Computed values

When Mg2ZnO3 in Cmmm is calculated with N12-SX, the theoretical smallest direct gap is 5.371 eV. We ran PBEsol+DMFT on a gallium atom occupying an aluminum lattice site in CoNiCuAl in F-43m (1 in 8) and found that its largest lasting moment of a d shell in the paramagnet is 0.335 μB and its largest instantaneous moment of a d shell is 1.405 μB. We ran rVV10 on a neutral Cd vacancy in CdHgTe2 in P21/c (32-atom cell, from the pure elements) and found that its formation energy is 2.0 eV. When MgSnGe2O6 in R3 is calculated with HSE06, the theoretical widest gap near the Fermi level is 4.256 eV and the theoretical gap between filled and empty levels is 4.256 eV. When a neutral missing tin atom (site 3 of 4) in MgLa2Sn9 in P4/mmm (24-atom cell, from the pure elements) is calculated with r2SCAN+SOC (remark: doubtful), the formation energy is 0.9 eV. We ran r2SCAN on a platinum atom occupying a nickel lattice site in VNi3Se4 in P-43m (1 in 12) and found that its density of states within about 0.4 eV of the Fermi level is 0.833 states/eV per atom. We ran rVV10 on an arsenic atom occupying a tellurium lattice site (site 4 of 4) in Ge8SSe3Te4 in Pm (1 in 8) and found that its substitution energy is 0.8 eV. We ran HSE06 on the (10-10) surface of Sc2Zr3N4 in P-3m1 (5.6 Å film) and found that its density of states within about 0.2 eV of the Fermi level is 0.334 states/eV per atom. We ran PBE0-1/3 on Zn2SnGeP4 in I-4 and found that its theoretical widest gap near the Fermi level is 3.114 eV and its theoretical gap between filled and empty levels is 3.114 eV. We ran N12 on the (1 0 0) surface of LaPdAuGe2 in P4/nmm (4.4 Å film) (remark: doubtful: it includes the strain energy of another functional's geometry) and found that its surface energy is 1.1 J/m2. We ran HSE12 on the (11-20) surface of MgScIr2Ga2 in P-3m1 (4.3 Å film) and found that its theoretical band gap is 0.0 eV. We ran MACE-MPA-0 (machine-learned potential) on a neutral missing indium atom in ordered In0.5Al0.5Sb in P-4m2 (32-atom cell, from the pure elements) and found that its formation energy is 1.4 eV. We ran LDA on VCo in Pm-3m and found that its volume is 11 Å³/atom. When the (100) surface of BaBiS2F in P4/nmm (6.3 Å film) is calculated with PBEsol, the theoretical band gap is 0.3 eV. When La3Ag3In in P-1 is calculated with vdW-DF3-opt1, the theoretical band gap is 0.0 eV. When a manganese atom occupying a nickel lattice site in Y2PtNiC in P4/mmm (1 in 6) is calculated with MACE-MPA-0 (machine-learned potential), the substitution energy is 0.3 eV. We ran r2SCAN+SOC on a sheet of Hf3TaSe8 in P2/m (1 layer) and found that its work function is 5.0 eV. When Nb3VCr2Co2 in I4mm is calculated with r2SCAN (remark: doubtful: a missing or small moment may come from starting with too little spin, or none), the formation energy is 0.1 eV/atom. We ran r2SCAN+SOC on the (10-10) surface of Pd6Ge2S in P-62m (12.0 Å film) and found that its work function is 4.7 eV. We ran r2SCAN on the (10-10) surface of Nb2Co3Ge in P63/mmc (8.4 Å film) and found that its density of states within about 0.2 eV of the Fermi level is 1.127 states/eV per atom. When a neutral Ga vacancy (site 6 of 7) in Ga7P6Sb in R3m (42-atom cell, from the pure elements) is calculated with SOGGA11 (remark: doubtful: it includes the strain energy of another functional's geometry), the formation energy is 3.7 eV. We ran r2SCAN on a strontium atom occupying a barium lattice site in NaBa4B3N6 in Im-3m (1 in 16) and found that its lattice constant a is 7.890 Å, its mean distance from the doped site to its 6 nearest neighbours is 2.751 Å and its change in volume per atom is -0.858 %. When the (110) surface of TiV4Pt5 in P4/mmm (3.8 Å film) is calculated with PBEsol, the theoretical band gap is 0.0 eV. We ran PBEsol on Mg substituting for Ir in Cr3Ir in Pm-3n (25% Mg) and found that its density of states within about 0.4 eV of the Fermi level is 1.180 states/eV per atom. We ran HSE06 on the (1 0 0) surface of Ti4NbN4 in I4/m (10.0 Å film) and found that its work function is 2.8 eV. When the (10-11) surface of Pd2AuBi4 in R-3m (7.8 Å film) is calculated with HISS, the density of states within about 0.2 eV of the Fermi level is 0.232 states/eV per atom. We ran r2SCAN on the (1 1 0) surface of MgRuIrSn in F-43m (8.9 Å film) and found that its density of states within about 0.2 eV of the Fermi level is 0.587 states/eV per atom. We ran r2SCAN on a zinc atom occupying a lithium lattice site in Li2CuAs in P-3m1 (1 in 36) and found that its substitution energy is 1.8 eV. We ran r2SCAN+rVV10+SOC on RhPtGe in F-43m and found that its density of states within about 0.4 eV of the Fermi level is 0.341 states/eV per atom. When the (1 0 0) surface of NbCo5 in Cmmm (3.6 Å film) is calculated with r2SCAN, the mean distance to the nearest neighbour is 2.412 Å, the distance between the film's outermost nuclei is 2.288 Å and the shortest distance between two atoms is 2.339 Å. We ran AM05 on the (100) surface of Ni5In in Cmmm (3.6 Å film) (remark: doubtful: it includes the strain energy of another functional's geometry) and found that its surface energy is 2.2 J/m2. When CaPb2O2Cl2 in C2/m is calculated with rVV10, the mean electron effective mass is 0.49 m_e.